{"formula": "neutral Mn atom interacting with a neutral Y atom in vacuum", "case": "lowest state found, referenced to the free atoms", "xc": "scalar-relativistic r²SCAN", "remark": "not checked against measurements", "interatomic potential at 0.6 Å [eV]": 905.4, "interatomic potential at 0.7 Å [eV]": 527.3, "interatomic potential at 0.8 Å [eV]": 299.7, "interatomic potential at 0.9 Å [eV]": 173.0, "interatomic potential at 1 Å [eV]": 102.5, "interatomic potential at 1.1 Å [eV]": 61.64}
{"formula": "neutral Sb atom interacting with a neutral Hf atom in vacuum", "case": "lowest state found, referenced to the free atoms", "xc": "scalar-relativistic LDA", "remark": "not checked against measurements", "interatomic potential at 0.4 Å [eV]": 8080.8, "interatomic potential at 0.45 Å [eV]": 5556.7, "interatomic potential at 0.5 Å [eV]": 3937.1, "interatomic potential at 0.6 Å [eV]": 2132.3, "interatomic potential at 0.7 Å [eV]": 1217.0, "interatomic potential at 0.8 Å [eV]": 714.6}
{"formula": "neutral Co atom interacting with a neutral Tl atom in vacuum", "case": "lowest state found, referenced to the free atoms", "xc": "scalar-relativistic ωB97M-V", "remark": "not checked against measurements; lacks spin-orbit coupling, which matters here", "interatomic potential at 1.6 Å [eV]": 13.94, "interatomic potential at 1.8 Å [eV]": 5.250, "interatomic potential at 2 Å [eV]": 1.339, "interatomic potential at 2.2 Å [eV]": -0.384, "interatomic potential at 2.4 Å [eV]": -1.071}
{"formula": "an isolated pair of neutral F and Cl atoms", "case": "lowest electronic state found, relative to the separate atoms", "xc": "scalar-relativistic ωB97M-V", "remark": "not checked against measurements", "interatomic potential at 1.4 Å [eV]": -1.587, "interatomic potential at 1.5 Å [eV]": -2.462}